Computed values

HSE06-D3(BJ)//r2SCAN+rVV10 run on amorphous HfO2 with 6.7 OH per 100 Å² of surface, reaction O-H* + TiCl4 → O-TiCl3* + HCl, 1.19 nm² cell (remark: r2SCAN+rVV10 missed its lab check on barriers; one patch of a glass that a learned potential made) finished: transition-state energy (relative to the separated reactants) = -1.55 eV